We ran rVV10 on a Sc_Zr center (next to 6 S) in trigonal S3Se2TeZr3 (P3m1) (sublattice concentration 1/12) and found that its electronic DOS in a window of about ±0.4 eV centered on the Fermi energy is 0.220 states/eV per atom.

We ran optB88-vdW on MnP-type palladium monosilicide and found that its electronic DOS in a window of about ±0.4 eV centered on the Fermi energy is 0.280 states/eV per atom.

When orthorhombic nickel monoboride (Pnma) is calculated with rev-vdW-DF2, the electronic DOS in a window of about ±0.4 eV centered on the Fermi energy is 0.420 states/eV per atom.

When a Ca_Pt center in rhombohedral PtTe (R-3m) (12.5% Ca doping) is calculated with r²SCAN+rVV10, the electronic DOS in a window of about ±0.4 eV centered on the Fermi energy is 0.484 states/eV per atom.

When a neutral Pt_Mg center (next to 7 Pt and 1 Rh) in trigonal Mg3Pt2Rh (P-3m1) (calculated in a cell of 48 atoms) is calculated with rev-vdW-DF2, the electronic DOS in a window of about ±0.4 eV centered on the Fermi energy is 0.305 states/eV per atom.

When a neutral La vacancy (next to 3 As, 1 Se and 2 Te) in La6As3TeSe2 (P-1) (36-atom cell) is calculated with r²SCAN+SOC, the electronic DOS in a window of about ±0.4 eV centered on the Fermi energy is 0.351 states/eV per atom.

We ran TM on tetragonal Ag2Au4Ca (I4/mmm) and found that its electronic DOS in a window of about ±0.4 eV centered on the Fermi energy is 0.335 states/eV per atom.

When orthorhombic Hf2MoSi2Ta (Pmn2_1) is calculated with r2SCAN meta-GGA, the electronic DOS in a window of about ±0.4 eV centered on the Fermi energy is 0.265 states/eV per atom.

We ran PBEsol+SOC on tetragonal AsSU (I4/mmm) (remark: doubtful) and found that its electronic DOS in a window of about ±0.4 eV centered on the Fermi energy is 1.453 states/eV per atom, its maximum local spin moment is 1.432 μ_B and its largest absolute orbital contribution to an atom's magnetic moment is 1.848 μ_B. As measured, AsSU (ZrSiS type, P4/nmm) has an ordered moment of 1.2 μB (for U).

When a neutral In_i center in tetragonal Al4Ca2InPt3 (P-4m2) (calculated in a cell of 30 atoms) is calculated with optB88-vdW, the electronic DOS in a window of about ±0.4 eV centered on the Fermi energy is 0.435 states/eV per atom.

When a neutral Rh vacancy (site 2 of 4) in Ir3Rh5 (Pmm2) (32-atom cell) is calculated with r²SCAN+D3(BJ)+SOC, the electronic DOS in a window of about ±0.4 eV centered on the Fermi energy is 1.152 states/eV per atom.

When a neutral Vac_Pd center (next to 10 Pd and 2 Pt) in tetragonal Pd8Pt (I4/mmm) (calculated in a cell of 27 atoms) is calculated with HSE12, the electronic DOS in a window of about ±0.4 eV centered on the Fermi energy is 1.069 states/eV per atom.

We ran optB86b-vdW on monoclinic Pt3SSe2Te3 (Cm) and found that its electronic DOS in a window of about ±0.4 eV centered on the Fermi energy is 0.331 states/eV per atom.

We ran HSE06 hybrid DFT on In substituting for Al in Cr3Al (Pm-3n) (12.5% In) and found that its electronic DOS in a window of about ±0.4 eV centered on the Fermi energy is 0.515 states/eV per atom.

When W8Ge2GaSi13 (I4mm) (close pair) is calculated with mBEEF, the electronic DOS in a window of about ±0.4 eV centered on the Fermi energy is 0.197 states/eV per atom.

We ran DFT (PBEsol) on a neutral Ca_Mg center (next to 2 Ca, 3 In and 5 Mg) in triclinic Ca3In4Mg7 (P-1) (calculated in a cell of 28 atoms) and found that its electronic DOS in a window of about ±0.4 eV centered on the Fermi energy is 0.502 states/eV per atom.

When tetragonal Ca2Cu4Mg (I4/mcm) is calculated with WC, the electronic DOS in a window of about ±0.4 eV centered on the Fermi energy is 0.456 states/eV per atom.

We ran r²SCAN+rVV10 on monoclinic ordered PtS1.25Te0.75 (Pm) and found that its electronic DOS in a window of about ±0.4 eV centered on the Fermi energy is 0.217 states/eV per atom.

We ran HSE06 hybrid DFT on cubic GeRh2Zn (Fm-3m) and found that its electronic DOS in a window of about ±0.4 eV centered on the Fermi energy is 0.330 states/eV per atom.

When a neutral Ta_Al center in hexagonal AlIrTa (P-62m) (calculated in a cell of 27 atoms) is calculated with r2SCAN meta-GGA, the electronic DOS in a window of about ±0.4 eV centered on the Fermi energy is 0.455 states/eV per atom.

We ran BEEF-vdW on a neutral Y vacancy in Y2ZrZn3 (P-3m1) (36-atom cell) and found that its electronic DOS in a window of about ±0.4 eV centered on the Fermi energy is 0.978 states/eV per atom.

When a neutral H_i center in tetragonal MgMoZr2 (P4/mmm) (calculated in a cell of 32 atoms) is calculated with HSE06 hybrid DFT, the electronic DOS in a window of about ±0.4 eV centered on the Fermi energy is 0.674 states/eV per atom.

We ran HSE12s on an Au_Pt center (next to 8 Pt and 4 Sc) in monoclinic Pd2Pt5Sc (C2/m) (sublattice concentration 1/20) and found that its electronic DOS in a window of about ±0.4 eV centered on the Fermi energy is 0.683 states/eV per atom.

We ran HSE06 hybrid DFT on a Ce_Zr center in rock-salt zirconium(IV) carbide (Fm-3m) (sublattice concentration 1/16) and found that its electronic DOS in a window of about ±0.4 eV centered on the Fermi energy is 0.115 states/eV per atom.